We ran rev-vdW-DF2 on Pd2Se3S (space group P21) (+1.5% biaxial strain in the (001) plane) and found that its volume per atom is 20.4 A^3/atom.
When Pt3PdGe2Si2 (space group Pm) is calculated with PET-OMAD-S (machine-learned potential), the frequency of the lowest Γ-point optical mode (negative values denote imaginary frequencies) is 46.96 cm⁻¹.
When B2Al5P2As5 (space group #160) is calculated with PET-MAD-S 1.6 (machine-learned potential), the frequency of the lowest Γ-point optical mode (negative values denote imaginary frequencies) is 48.82 cm⁻¹.
We ran GW (G0W0@PBE) on S (sulfur) (space group #152) and found that its computed lowest direct bandgap is 4.655 eV.
When TaNbO5 (space group #31) is calculated with HSE06@PBE, the computed lowest direct bandgap is 4.671 eV.
When GeSb2Se2Te2 (space group #119) is calculated with PET-MAD-S 1.6 (machine-learned potential), the volume per atom is 29.6 A^3/atom.
We ran DFT-PBEsol on ilmenite lithium niobate and found that its E − E(C2/m) is -23.74 meV per atom.
We ran r2SCAN+rVV10 on In2Ge2O5 (space group #164) and found that its volume per atom is 13.3 A^3/atom.